DFT results

formula; symmetry; case; theory; remark; surface energy [J/m²]; experiment
TaNb2N3(010) slab; Amm2, no. 38; 8.9 Å film; PBE; -; 2.93; -
Ag3AuS2(0001) slab; R32, no. 155; 11.0 Å film; LAK; doubtful: it includes the strain energy of another functional's geometry; 0.65; -
HfTiN2(110) slab; P4/mmm, no. 123; 10.9 Å film; PBEsol; -; 1.53; -
AlGaAs2; Cm; (010) surface, 4.0 Å film; r2SCAN; doubtful: it includes the strain energy of another functional's geometry; 0.61; -
niobium nitride(110) slab; I4_1md, no. 109; 13.4 Å film; PBE; -; 2.70; -
Fe5PtNi4; Pmmm; (110) surface, 8.4 Å film; MACE-MPA-0 (machine-learned potential); -; 2.02; -
NaZnP(100) slab; P4/nmm, no. 129; 12.0 Å film; revPBE; doubtful: it includes the strain energy of another functional's geometry; 0.41; -
Cu3Al2; C2/m; (001) surface, 5.2 Å film; r2SCAN; doubtful: it includes the strain energy of another functional's geometry; 1.60; -
Zn2As3I(001) slab; C2/c, no. 15; 3.9 Å film; PBE; -; 0.27; -
GaAlN2; R3m; (11-20) surface, 9.4 Å film; WC; doubtful: it includes the strain energy of another functional's geometry; 2.24; -
AuInTe2; R3m; (11-20) surface, 4.5 Å film; PBEsol; -; 0.16; -
VCoNiSi3; R3m; (11-20) surface, 7.6 Å film; PBE; doubtful: it includes the strain energy of another functional's geometry; 1.98; -
MgHf2N3I(110) slab; P4/mmm, no. 123; 4.5 Å film; MACE-MPA-0 (machine-learned potential); -; 0.58; -
mercury(001) slab; Im-3m, no. 229; 5.7 Å film; WC; -; 0.34; -
hcp silver(0001) slab; -; 14.1 Å film; PBEsol; -; 1.03; Ag (Fm-3m): mean surface energy 1.14 J/m² (crystal-vapour)
iridium(110) slab; -; 5.5 Å film; MEAM (force field); -; 3.06; -
CdMnSSe(11-20) slab; R3m, no. 160; 5.7 Å film; PBEsol; not the ground state; 0.69; -
Ga3AlAs4(010) slab; Cm, no. 8; 4.0 Å film; LDA; -; 0.65; -
silver chromium disulfide(11-20) slab; R3m, no. 160; 6.9 Å film; SevenNet-0 (machine-learned potential); -; 0.45; -
YNi2Si2(100) slab; I4/mmm, no. 139; 7.9 Å film; r2SCAN; doubtful: it includes the strain energy of another functional's geometry; 1.94; -
CdBiS2Cl(001) slab; Pnma, no. 62; 6.3 Å film; LDA; -; 0.62; -
ZrTiGeSi3; C2; (100) surface, 4.3 Å film; PBE; doubtful: it includes the strain energy of another functional's geometry; 1.47; -
AuAgI2(11-20) slab; R3m, no. 160; 6.8 Å film; revPBE; doubtful: it includes the strain energy of another functional's geometry; -0.10; -
Ga2AlAs3(010) slab; Imm2, no. 44; 12.2 Å film; PW91; doubtful: it includes the strain energy of another functional's geometry; 0.59; -